Computed values

## adsorbate-free Co (0001) facet, surface Co atom (bonded to 9 Co, and to Cl of the adsorbate; level with the adsorbate-free surface's top heavy atom; one of 3 alike) beside the adsorbed product of the step WCl5 → WCl4* + Cl*, surface coverage 1.19 nm⁻²
RPBE ΔSCF on r²SCAN+rVV10 geometries results
remark: its lab check passed, but had no case like this; the program warned about the relaxation's electronic state; its calibration, in a metal, may not carry over; the product may have lower forms; about the mean of a spin-split line
binding energy of the Co 2p3/2 photoemission line (zero at the Fermi level, calibrated using one measured line): 778.06 eV